Simulation summary

Task: estimate the LAK on r2SCAN geometries result for an In atom (bonded to 5 O; 3.51 Å from the defect) at an O vacancy (charge +2; the missing O was bonded to 2 In and 2 Zn; nearest metals In at 2.4 Å, Zn at 2.4 Å, In at 2.4 Å, Zn at 2.5 Å and Zn at 3.2 Å) in amorphous InGaZnO4 (cooled at 270 K/ps) (remark: such values missed their lab check, which had only other elements; a learned potential made the glass).
Answer: quadrupole coupling C_Q of ¹¹⁵In -323 MHz